Simulation summary

Q: What does r²SCAN give for Ca impurity in C1 Hf1 (space group Fm3̄m) (chemical potentials bounded by the elemental phases or spontaneous vacancy formation, competing compounds not considered) (remark: this method missed its lab check; this route is in doubt)?
A: The equilibrium activation energy of diffusion by Hf vacancies, from its most stable site (Hf-rich) is 11.89 eV and the equilibrium activation energy of diffusion by Hf vacancies, from its most stable site (C-rich) is 10.45 eV.